With r2SCAN shifted to the HSE06 gap, we obtain for FrMgGaF6 in Imma a static refractive index n(0) of 1.48, an electronic part of the relative permittivity (εel) of 2.18, a real part of the complex refractive index at 589 nm of 1.49, a zero-frequency electronic birefringence Δn(0) of 0.002, an optical birefringence at 589 nm of 0.002 and an Abbe number of 98.
Calculations on zinc-blende chromium nitride with HSE06 yield a calculated band gap of 0.00 eV.